Simulation summary

formula; symmetry; case; method; remark; result
diamond cubic Si; Fd-3m; Te on Si's site next to interstitial C, in its lowest form at each charge; hybrid DFT (HSE06); -; "lowest principal value of the elastic dipole (positive if it expands the crystal) (charge +2, Fermi level at the valence band top) 3.4 eV; middle principal value of the elastic dipole (positive if it expands the crystal) (charge +2, Fermi level at the valence band top) 10.8 eV; highest principal value of the elastic dipole (positive if it expands the crystal) (charge +2, Fermi level at the valence band top) 20.4 eV"
aluminium arsenide; F-43m, No. 216; recoil event initiated on the aluminum sublattice, bonded to 4 As, 144-atom cell at 0 K, kicked along [-1 0.15 0.55], 46° from pointing at a bonded neighbour, on a line that passes 1.1 Å from the As atom 4.6 Å ahead, one trajectory after a recoil of 29.7 eV; RPBE on r2SCAN geometries; not checked against measurements; potential energy over the perfect crystal's (at the trajectory's highest frame) 20.84 eV
a-InGaZnO4 surface at a coverage of 6.9 OH/nm²; -; band of the O-H stretch of hydrogen-bonded OH bonded to Ga and In (one mode per cell) at the reacting site after the step O-H* + O-AlCl2* → (O)2AlCl* + HCl (earlier: AlCl3 monomer binds at O-H and loses Cl as HCl), 1.2 nm² cell; DFT-PBEsol; "not checked against measurements; one small patch, and a learned potential made the glass; other bonds also changed, which the equation doesn't show; the product may have lower forms; rough, from few k-points"; infrared intensity (per cell, summed over both in-plane directions) 4300 km/mol
transition state for diffusion of B into the Mo/Si-terminated tetragonal MoSi2(110) surface; -; 1.9 B atoms/nm², between its most stable site up to 2.15 Å deep and that 2.15 to 4.3 Å deep; rev-vdW-DF2; the saddle leads to a state with a displaced host atom; "largest displacement of a host atom 1.89 Å; strain energy of the host lattice 3.46 eV"